Computed values

A 2D sheet of Sn2ZnO3 in Pmn2_1 (1-layer) was studied in HSE06+D3(BJ), where its ionisation energy equals 5.7 eV.
The (010) surface of CoPS in P21/c (5.3 Å film) was studied in r2SCAN+rVV10, where its ionisation energy equals 5.2 eV.
Within r²SCAN, a (11-20)-oriented surface of GaAl2B2As5 in R3m (3.8 Å thick layer) is found to have an ionisation energy of 5.6 eV.
Within PBEsol, a (11-20)-oriented surface of SrAg2SeTe in P3m1 (4.5 Å thick layer) is found to have an ionisation energy of 4.6 eV.
A (100)-oriented surface of AlZrTaO6 in P4_2nm (9.3 Å thick layer) was studied in r2SCAN+D3(BJ)-ATM, where its ionisation energy equals 8.0 eV.
Within LDA, a 2D sheet of Pt3PdS8 in R-3m (thickness of 2 layers) is found to have an ionisation energy of 6.1 eV.
A (100)-oriented surface of LaSnSe in P4/nmm (4.2 Å thick layer) was studied in HSE12, where its ionisation energy equals 5.1 eV.
A (100)-oriented surface of In2GaPSb2 in I-4m2 (8.7 Å thick layer) was studied in HISS, where its ionisation energy equals 5.1 eV.
A substitutional tin impurity at the gallium site (SnGa) (next to 1 Ga and 3 Te) in a sheet of Ga2TeS (1 of 18 replaced) was studied in HSEsol (remark: doubtful), where its ionisation energy equals 4.0 eV.
Within r²SCAN, a (100)-oriented surface of Cu2GeS2Te in Imm2 (3.9 Å thick layer) is found to have an ionisation energy of 4.9 eV.
A 2D sheet of InSiTe3 in P-31m (1-layer) was studied in GAM, where its ionisation energy equals 5.1 eV.
A (010)-oriented surface of BaCaZnAs2 in Cmc2_1 (8.5 Å thick layer) was studied in mBEEF, where its ionisation energy equals 2.4 eV.
Within HSE06, the (001) surface of CsBeF3 in P212121 (12.9 Å film) is found to have an ionisation energy of 8.7 eV.
The (110) surface of Si2GeSn in Fmm2 (13.0 Å film, hydrogen-capped) was studied in mTASK, where its ionisation energy equals 4.5 eV.
Within HSE12, the (110) surface of Pb2SeTe in P2/m (11.5 Å film) is found to have an ionisation energy of 5.1 eV.
A (11-20)-oriented surface of MgPbSnSe3 in P3m1 (4.1 Å thick layer) was studied in r²SCAN, where its ionisation energy equals 5.3 eV.
A (10-10)-oriented surface of La3BiSe2 in P-3m1 (3.8 Å thick layer) was studied in HSE06, where its ionisation energy equals 4.3 eV.
Within r²SCAN, a (001)-oriented surface of YAP (yttrium orthoaluminate) (10.3 Å thick layer) is found to have an ionisation energy of 6.3 eV.
Within PBEsol, a (010)-oriented surface of scandium(III) telluride (Sc2Te3) in P2_1/m (6.1 Å thick layer) is found to have an ionisation energy of 5.1 eV.
A (100)-oriented surface of InSbSe3 in Pnma (5.0 Å thick layer) was studied in HISS, where its ionisation energy equals 5.9 eV.
A (110)-oriented surface of cesium peroxide (CsO) in Cmce (13.3 Å thick layer) was studied in r2SCAN+D4, where its ionisation energy equals 2.0 eV.
Within mBEEF, a slab cut parallel to the (10-10) plane of LiLaAg2P2 (thickness ≈ 15 Å, indices referred to the ordered cell) is found to have an ionisation energy of 4.7 eV.
Within HSE12, the (100) surface of Cu2HfS2Se in C2/m (9.2 Å film) is found to have an ionisation energy of 5.6 eV.
A neutral fluorine vacancy (VF) (site 6 of 6) in a sheet of MnTa2F12 (30 atoms per supercell) was studied in r2SCAN+rVV10, where its ionisation energy equals 5.8 eV.